Calculated properties

PBEsol run on Zr2Nb2Ta4SiGe3 (I4mm), +0.8% uniaxial strain along [001] finished: DOS within ~0.4 eV of EF = 0.455 states/eV per atom, energy relative to the unstrained structure = 1.094 meV atom⁻¹, longitudinal stress in uniaxial tension (+) or compression (−) = 2.591 GPa
HSE06 run on Ni10WCr (Cm) finished: DOS within ~0.4 eV of EF = 0.354 states/eV per atom, spin polarisation in the vicinity of the Fermi level = -17.49 %, highest spin moment of any atom = 2.960 μ_B
N12 run on Mo2VZrN4 (P2/m), P2/m chemical order, 67% hetero-pairs finished: DOS within ~0.4 eV of EF = 0.472 states/eV per atom
rev-vdW-DF2 run on TaMo3Se6Te2 (Cm) finished: DOS within ~0.4 eV of EF = 0.384 states/eV per atom